Computed values

r2SCAN run on SnCsBO3 (P2_13, no. 198) finished: nearest neighbours (B–O) = 1.38 Å, nearest neighbours (Sn–O) = 2.08 Å, nearest neighbours (Cs–O) = 3.07 Å
r2SCAN run on intermetallic ZrPd2Au (I4/mmm, no. 139) finished: nearest neighbours (Pd–Au) = 2.87 Å, nearest neighbours (Zr–Pd) = 2.87 Å